Calculated properties

We ran r²SCAN+rVV10 on AgAuAl₂Te₄ (I-42m, no. 121) and found that its Pugh ratio (K/G) is 3.27, its speed of sound (longitudinal) is 3.57 km s⁻¹, its transverse wave speed cT is 1.66 km s⁻¹, its average acoustic velocity is 1.87 km s⁻¹, its Debye temperature is 180 K and its minimum lattice thermal conductivity is 0.40 W/mK.